Calculated properties

| formula | space group | system | method | remark | result |
|---|---|---|---|---|---|
| the reaction CH2C(CH)OH* → CH2C(CH)O* + H* on Ru(10-11) | - | - | rev-vdW-DF2 | this method missed its lab check | activation barrier from the adsorbed reactant 0.80 eV |
| zinc indium gallium oxide (ZnInGaO4) | R3m | tin substituting for gallium, ordered model, q = +1 | DFT (r2SCAN) | - | distance from Sn to O (the 3 nearest O) 2.00 Å; stretching force constant between Sn and O (the 3 nearest O) 13.5 eV/Å²; distance from Sn to O (the 4th nearest O) 2.01 Å; stretching force constant between Sn and O (the 4th nearest O) 11.8 eV/Å²; distance from Sn to O (the 5th nearest O) 2.03 Å; stretching force constant between Sn and O (the 5th nearest O) 11.4 eV/Å² |
| electron-induced heterolytic dissociation W(C2H4)(CO)5 → W(CO)5⁻ + C2H4⁺ in the gas phase | - | - | r²SCAN-D4//ωB97X-D3(BJ) | not checked against measurements | thermochemical threshold energy at 0 K 9.22 eV |
| antipolar orthorhombic Pbca ZrO2 | - | on a (001) polar-phase template at +2% epitaxial strain, each phase in its own minimum-energy orientation | HSE06 on r²SCAN+rVV10 geometries | not checked against measurements | highest filled level relative to the polar Pca21 film's (aligned at the anions) -0.13 eV; lowest empty level relative to the polar Pca21 film's (aligned at the anions) -0.30 eV |
| sphalerite SeZn | - | hafnium substituting for zinc | DFT (r2SCAN) | the spin is unsure | unpaired electrons (charge +2) 0.0; unpaired electrons (charge +1) 1 |
| amorphous SiO2 with 4.1 OH per nm² | - | reaction hexyne → C6H10(HO)* (in which the surface's Si-O bond parts, with what it took from the surface in brackets; hexyne = 3-hexyne), 1.45 nm² cell, gas at 10 Pa | transition-state theory on r²SCAN+rVV10 | this method missed its lab check on sticking probabilities; one patch of a glass that a learned potential made; the slab has a lower form; with estimated vibrations | log10 of the prefactor of the reaction from the adsorbed state in s⁻¹ (250 °C) 11.0; log10 of the rate constant of the reaction from the adsorbed state in s⁻¹ (250 °C) -7.7 |
| N atom adsorbed on the Si-terminated (112) surface of tetragonal WSi2 | - | - | rev-vdW-DF2 | this method missed its lab check | formation energy (against NH3(g) and H2(g)) -0.13 eV |
| HCHO adsorbed on a bare CoSi2(111) slab with a Si-Co-Si surface trilayer | - | associative (non-dissociative) adsorption at 0.91 nm⁻² | RPBE | not checked against measurements | adsorption energy (negative if bound) -0.64 eV |
| Si(OSiH3)2(OCH3)–OSiH3 + H2O (aqueous Si–O cleavage assisted by H3PO4, SiO2 cluster model) | - | associative attack at 1 molar etchant, with 3 more water molecules included explicitly | ωB97M-V/SMD//B3LYP-D4 | this method missed its lab check | gas-phase electronic part of the Gibbs energy barrier at 25 °C 109.9 kJ/mol; continuum solvation part of the Gibbs energy barrier at 25 °C -80.7 kJ/mol; zero-point part of the Gibbs energy barrier at 25 °C 10.2 kJ/mol; thermal enthalpy part of the Gibbs energy barrier at 25 °C -5.9 kJ/mol; entropic (-TΔS) part of the Gibbs energy barrier at 25 °C 70.8 kJ/mol |
| anatase TiO2 with 1 Ca for Ti and 2 interstitial H in 8 formula units | - | lowest arrangement found, stress-free, space group P1, the ideal anatase cell's axes a ≤ b | DFT (PBEsol) | not checked against measurements | lattice constant a 3.720 Å; lattice constant b 3.807 Å; lattice constant c 10.247 Å; volume per formula unit 36.28 Å³; largest deviation of a cell angle from 90° 0.6 degrees |
| gas-phase reaction RuH2(PF3)4 → Ru(PF3)4 + H2 | - | - | r²SCAN-D4//PBE0-D3(BJ) | not checked against measurements | reaction enthalpy at 298 K 152.8 kJ/mol |
| wurtzite AlN | P6_3mc | vacancy–vacancy complex (V_N–V_Al), charge -1, spin 1/2, about Cs symmetry, nucleus: Al with 4 N at 1.85 to 1.91 Å, 3.03 Å from the atom with the most spin, mean of 2 alike | r²SCAN on HSE06 geometries | the isotropic part lacks core polarization | isotropic ²⁷Al hyperfine coupling a 12.1 MHz; axial ²⁷Al hyperfine coupling b (A∥ = a + 2b) 1.00 MHz |
| the reaction Al(CH3CH(CH2)CH3)2(CH3O)* → Al(CH3CH(CH2)CH3)(CH3O)* + CH3CH(CH2)CH3* on Al-terminated Al3Ta(110) | - | - | r²SCAN+rVV10//rev-vdW-DF2 | this method puts whole depositions too far uphill; a bond is so stretched that an adsorbate may be little more than its pieces | reaction energy (each species adsorbed separately) 0.30 eV |
| reaction Ir(CH2CHCHCH2)Cp(g) + 47/4 O2(g) → Ir(s) + 9 CO2(g) + 11/2 H2O(g) | - | - | optB88-vdW//rev-vdW-DF2 | this method missed its lab check, putting depositions too far uphill | electronic reaction energy -50.60 eV; reaction free energy with each gas at 1 bar (200 °C) -51.18 eV; reaction free energy with each gas at 1 bar (300 °C) -51.38 eV; reaction free energy with each gas at 1 bar (400 °C) -51.58 eV |
| zinc-blende BN | - | iron substituting for boron | r²SCAN with HSE06 band edges | this method missed its lab check on levels | zero phonon line (hole capture at charge -1) 3.57 eV; relaxation energy (hole capture at charge -1) 0.40 eV; mean phonon energy (hole capture at charge -1) 138 meV; lower bound on the Huang Rhys factor (hole capture at charge -1) 2.9; classical barrier to nonradiative capture (hole capture at charge -1) 6.33 eV; emission width at 300 K (hole capture at charge -1) 0.55 eV |
| Si in place of one Ti atom 1.8 Å below the Si-terminated C54-TiSi2(111) surface | - | axes a < b < c, Si relaxes off the site | r²SCAN+rVV10 on rescaled rev-vdW-DF2 geometries | the same calculation in rev-vdW-DF2 missed its lab check on pure metals; the clean surface is partly reconstructed | substitution energy (Si taken from solid Si, Ti returned to solid Ti) 3.87 eV; segregation energy (from the like site 4.7 Å deep, negative if this site is favored) -0.58 eV |
| HfO2, tetragonal, S.G. P42/nmc, 6.25% of cation sites occupied by Si | - | film constrained in plane to the (111) net of the polar phase, biaxially strained by +2%, own lowest-energy orientation, alloy modeled by one Hf30Si2O64 SQS | r²SCAN+rVV10 | not checked against measurements; the tetragonal cell is distorted, and is tetragonal only on average | mean optical permittivity 4.61 |
| freestanding (111)-oriented cubic Fm-3m HfO2 thin film with a thickness of 5 cation layers | - | at -1.5% biaxial strain, bare, held to its symmetry | PBEsol on r²SCAN+rVV10 geometries | not checked against measurements | energy of the equally strained crystal that it was cut from relative to the bulk monoclinic (P21/c) phase without strain 218.0 meV per cation |
| zinc-blende GaP | F-43m | hydrogen at an interstitial site | DD-RSH-CAM | - | distance from the H atom to its nearest neighbour, P (charge +1) 1.42 Å; distance from the H atom to its nearest neighbour, Ga (charge -1) 1.75 Å |
| diffusion of interstitial Ni along the Σ3(112)[1-10] symmetric tilt grain boundary of NiAl with the CsCl structure | - | - | RPBE | not checked against measurements | migration barrier (along [1-10]) 0.07 eV; migration barrier (along [11-1]) 0.82 eV; migration barrier in the easiest direction minus the bulk's -0.11 eV; migration barrier in the easiest direction minus the bulk's, plus the segregation energy -1.17 eV |
| wurtzite AlN with La on 16.7% of the cation sites, with the dopants filling adjacent basal planes in turn | - | stress-free, Al40La8N48 cell, uniform polarization reversal through the layered hexagonal structure | DFT (LDA) | not checked against measurements | switching barrier 344.4 meV per formula unit; energy of the reversed state relative to the start, with the dopants left in place 0.1 meV per formula unit; spontaneous polarization (half the charge switched along c) 121.8 μC/cm² |
| aqueous species Hg(NH3)3(H2O)2²⁺ | - | trigonal bipyramidal, S = 0 | B3LYP-D4/C-PCM with no outer waters | - | O-H bond length of the most positive H 0.970 Å; zero-point energy 418.9 kJ/mol; coordination number of Hg 5 |
| CInTi2 MAX phase | - | - | hybrid DFT (HSE06) | not checked against measurements | Fermi surface area summed over both spins 15.3 Å⁻²; mean Fermi velocity 6.64 ×10⁵ m/s; density of states at the Fermi level 0.221 states/(eV atom) |
| *AlClI2 → *AlI2 + *Cl on the Al/Rh-terminated RhAl(110) facet | - | - | optB88-vdW//rev-vdW-DF2 | the same calculation in rev-vdW-DF2 missed its lab check; a pose with a barely broken bond is lower; the saddle has no imaginary mode on a rigid slab | activation barrier from the adsorbed reactant 0.14 eV |
| reaction of adsorbed H2 with adsorbed O to give adsorbed OH and adsorbed H on the Si-terminated (110) surface of Mo3Si | - | - | harmonic transition-state theory on RPBE//rev-vdW-DF2 | - | log10 of the forward rate constant in s⁻¹ (200 °C, per site at unit coverages) 7.9; log10 of the forward rate constant in s⁻¹ (300 °C, per site at unit coverages) 8.7; log10 of the forward rate constant in s⁻¹ (400 °C, per site at unit coverages) 9.3; log10 of the backward rate constant in s⁻¹ (300 °C, per site at unit coverages) 8.2 |
| dissociative ionization of gaseous SiCl2(AsH3) by electron impact to give SiCl2 + AsH3⁺ + 2 e⁻ | - | - | r²SCAN-D4//ωB97X-D3(BJ) | not checked against measurements | thermochemical threshold energy at 0 K 9.98 eV |
| bare Mo(110) surface | - | ordered monolayer of the alkyne C12H5F17 (R-C≡CH → RCC* + ½ H2, R = 1H,1H,2H,2H-perfluorodecyl), molecules packed at 3.58 per nm², 1 to a cell | rev-vdW-DF2 | this kind of calculation missed its lab check; such tilts were far too large | tilt of the tails from the surface normal 24 degrees |
| single tin adatom on a bare TiN(100) surface | - | - | r²SCAN+rVV10 | this method missed its lab check on barriers; the program warned about an electronic state | hopping diffusion barrier in the easiest direction 0.786 eV |
| hafnium zirconium oxide (HfZrO4) | P-1 | hydrogen at an interstitial site, chemically ordered alloy | DD-RSH-CAM | a lower state may be missing; this method missed its lab check | transition level above valence band (+1/-1) 4.78 eV; transition level below conduction band (+1/-1) 1.73 eV |
| a-InGaZnO (In:Ga:Zn = 2:2:1) | - | In atom (bonded to 5 O at 2.04 to 2.53 Å), defect-free, melt-quenched sample 6 | r²SCAN with semicore states | such values missed their lab check, which had only other elements; a learned potential made the glass | quadrupole coupling C_Q of ¹¹⁵In -240 MHz |
| the gas-phase protolysis Mo(CH2CHCH2)Cp(CO)2 + HCl → MoCpCl(CO)2 + CH3CHCH2 | - | - | transition-state theory with Eckart tunneling on PW6B95-D3(BJ)//ωB97X-D3(BJ) | the same calculation in ωB97M-V missed its lab check on rates | log10 of the rate constant in cm³ molecule⁻¹ s⁻¹ (100 °C, high-pressure limit) -26.0; log10 of the rate constant in cm³ molecule⁻¹ s⁻¹ (200 °C, high-pressure limit) -23.3; log10 of the rate constant in cm³ molecule⁻¹ s⁻¹ (300 °C, high-pressure limit) -21.5; log10 of the rate constant in cm³ molecule⁻¹ s⁻¹ (400 °C, high-pressure limit) -20.3 |
| dissociation of BHI2 into BHI and I in the gas phase | - | - | ωB97M-V//ωB97X-D3(BJ) | not checked against measurements | bond dissociation energy at 0 K 3.52 eV |